When Be2SeS in I-42d is calculated with r2SCAN+rVV10, the mean atomic volume is 16 Å³ per atom.

When SrAu2Sn2 in P4/nmm is calculated with r2SCAN meta-GGA, the mean atomic volume is 25 Å³ per atom.

We ran r2SCAN+D4 on Sc2HfC2 in P-3m1 and found that its mean atomic volume is 16 Å³ per atom.

When Cs₃Bi₂NbV₂O₁₂ in #9 is calculated with r2SCAN meta-GGA, the mean atomic volume is 19 Å³ per atom.

We ran r2SCAN+rVV10 on CdZnHf₂N₄ in #160 and found that its mean atomic volume is 13 Å³ per atom.

We ran r2SCANh on La(N₃)F₂ in #11 and found that its mean atomic volume is 16 Å³ per atom.

We ran r2SCAN+U on GaVO4 in P2/c and found that its mean atomic volume is 10 Å³ per atom.

When Cu2(NH3)4SO4 in I-42d is calculated with r2SCAN+U, the mean atomic volume is 10 Å³ per atom.

When SrTiPd₂Bi₂ in #160 is calculated with r2SCAN meta-GGA, the mean atomic volume is 25 Å³ per atom.

We ran r2SCAN meta-GGA on GdYN₂ in #166 and found that its mean atomic volume is 15 Å³ per atom.

When NdCrS₃ in #14 is calculated with r2SCAN meta-GGA, the mean atomic volume is 21 Å³ per atom.

We ran r2SCAN meta-GGA on MnSiB in #107 and found that its mean atomic volume is 9 Å³ per atom.

We ran r2SCAN meta-GGA on CuBO₂ in #122 and found that its mean atomic volume is 8 Å³ per atom.

When AgIn(SeO4)2 in C2/m is calculated with r2SCAN meta-GGA, the mean atomic volume is 15 Å³ per atom.

When TiSn₃O₆ in #146 is calculated with r2SCAN meta-GGA, the mean atomic volume is 17 Å³ per atom.

We ran r2SCAN+rVV10 on CsLiBe₂I₃BrCl₂ in #1 and found that its mean atomic volume is 31 Å³ per atom.